Simulation summary

Cm₂Fe₃Ge (space group No. 166) was studied in r2SCAN, where its largest atomic moment equals 6.98 μB, its magnetisation equals 0.00 T, its size of the spin polarisation at Fermi level equals 0.00 % and its lead of parallel spins over the best other order equals -189 meV per magnetic atom.

VMo₃N₄ (space group No. 186) was studied in r2SCAN, where its largest atomic moment equals 0.91 μB, its magnetisation equals 0.04 T, its size of the spin polarisation at Fermi level equals 50 % and its lead of parallel spins over the best other order equals 7 meV per magnetic atom.

Within r2SCAN, FeSbAs (space group No. 31) is found to have a largest atomic moment of 1.86 μB, a magnetisation of 0.00 T, a size of the spin polarisation at Fermi level of 0.00 % and a lead of parallel spins over the best other order of -16 meV per magnetic atom.

Fe4CoGe2 (space group R-3m) was studied in r2SCAN, where its largest atomic moment equals 2.74 μB, its magnetisation equals 1.53 T, its size of the spin polarisation at Fermi level equals 32 % and its lead of parallel spins over the best other order equals 23 meV per magnetic atom.

Nb₄V₂B₆C₃ (space group No. 12) was studied in r2SCAN, where its largest atomic moment equals 0.79 μB, its magnetisation equals 0.00 T, its size of the spin polarisation at Fermi level equals 0.00 % and its lead of parallel spins over the best other order equals -26.7 meV per magnetic atom.

Ag₄Mn₃O₈ (space group No. 155) was studied in r2SCAN+U, where its largest atomic moment equals 2.67 μB, its magnetisation equals 0.59 T and its lead of parallel spins over the best other order equals 5 meV per magnetic atom.

Within r2SCAN, La2FeRhO6 (space group P21/c) (remark: the magnetic order is undecided) is found to have a largest atomic moment of 3.80 μB and a magnetisation of 0.47 T.

Within r2SCAN, Er₃Fe₂C₃ (space group No. 62) (remark: 4f moments left out) is found to have a largest atomic moment of 1.95 μB, a magnetisation of 0.00 T and a size of the spin polarisation at Fermi level of 0.00 %.

Co₅Pt (space group No. 189) was studied in r2SCAN, where its largest atomic moment equals 1.99 μB, its magnetisation equals 1.60 T, its size of the spin polarisation at Fermi level equals 67 % and its lead of parallel spins over the best other order equals 163 meV per magnetic atom.

BeTaN₂ (space group No. 186) was studied in r2SCAN (remark: the magnetic order is undecided), where its largest atomic moment equals 0.22 μB, its magnetisation equals 0.23 T and its size of the spin polarisation at Fermi level equals 83 %.

Sr₃Cu₄O₈ (space group No. 72) was studied in r2SCAN+U, where its largest atomic moment equals 0.64 μB, its magnetisation equals 0.00 T and its lead of parallel spins over the best other order equals -13 meV per magnetic atom.

Sr₃LaAgMn₂O₉ (space group No. 107) was studied in r2SCAN+U, where its largest atomic moment equals 2.57 μB, its magnetisation equals 0.00 T, its size of the spin polarisation at Fermi level equals 0.00 % and its lead of parallel spins over the best other order equals -16 meV per magnetic atom.

Within r2SCAN, MgCo₂O₄ (space group No. 91) is found to have a largest atomic moment of 2.70 μB, a magnetisation of 0.00 T and a lead of parallel spins over the best other order of -20 meV per magnetic atom.

Within r2SCAN, LiCu₂Mn₆Te₉ (space group No. 59) is found to have a largest atomic moment of 4.08 μB, a magnetisation of 0.00 T, a size of the spin polarisation at Fermi level of 0.00 % and a lead of parallel spins over the best other order of -78 meV per magnetic atom.

NbMoO₄ (space group No. 19) was studied in r2SCAN+U, where its largest atomic moment equals 1.67 μB, its magnetisation equals 0.00 T and its lead of parallel spins over the best other order equals -4 meV per magnetic atom.

Within r2SCAN, MnSi₆C₅N₂ (space group No. 119) is found to have a largest atomic moment of 3.66 μB, a magnetisation of 0.00 T and a lead of parallel spins over the best other order of -483.5 meV per magnetic atom.